Calculated properties

Calculations on orthorhombic SrPbO3 (Pnma) with r2SCAN meta-GGA (remark: doubtful) yield a ⟨ε∞⟩ of 5.723 and an isotropically averaged refractive index n(λ → ∞) of 2.392.
Calculations on Bi2 La2 O4 S1 Se1 (Pm, #6) with DFT (PBEsol) yield a ⟨ε∞⟩ of 7.063 and an isotropically averaged refractive index n(λ → ∞) of 2.658.
Calculations on Cd1 Mg1 S3 Te1 Zn2 (Cm, #8) with DFT (PBEsol) (remark: doubtful) yield a ⟨ε∞⟩ of 6.351 and an isotropically averaged refractive index n(λ → ∞) of 2.520.
Calculations on Cs3SbF6 (R3) with r2SCAN meta-GGA yield a ⟨ε∞⟩ of 2.366, an isotropically averaged refractive index n(λ → ∞) of 1.538 and an optical anisotropy Δn (ne − no) of -0.016.
With DFT (PBEsol), we obtain for Y2BiSbSe6 (Pm) (on the lattice of Y2BiSbS6) (remark: doubtful) a ⟨ε∞⟩ of 16.79 and an isotropically averaged refractive index n(λ → ∞) of 4.098.
With r2SCAN+D3(BJ), we obtain for Al2 S1 Se3 Zn1 (Cm, #8) a ⟨ε∞⟩ of 5.461 and an isotropically averaged refractive index n(λ → ∞) of 2.337.
With r2SCAN+D3(BJ)-ATM, we obtain for Cu2Al2STe3 (C2) a ⟨ε∞⟩ of 8.070 and an isotropically averaged refractive index n(λ → ∞) of 2.841.
With DFT (PBEsol), we obtain for Ga2 S1 Se1 Te1 (Cc, #9) a ⟨ε∞⟩ of 7.147 and an isotropically averaged refractive index n(λ → ∞) of 2.673.
Calculations on Cs2RbKCl2F2 (P2/m) with r2SCAN+D3(BJ) yield a ⟨ε∞⟩ of 2.201 and an isotropically averaged refractive index n(λ → ∞) of 1.484.
With r2SCAN meta-GGA, we obtain for Ga2 S1 Te2 (Cm, #8) a ⟨ε∞⟩ of 7.687 and an isotropically averaged refractive index n(λ → ∞) of 2.772.
Calculations on Cs2TaOI4Br (I4mm) with DFT-LDA (remark: doubtful) yield a ⟨ε∞⟩ of 4.040 and an isotropically averaged refractive index n(λ → ∞) of 2.010.
With DFT (PBEsol), we obtain for Rb2PdCdHgCl8 (Cm) a ⟨ε∞⟩ of 3.550 and an isotropically averaged refractive index n(λ → ∞) of 1.884.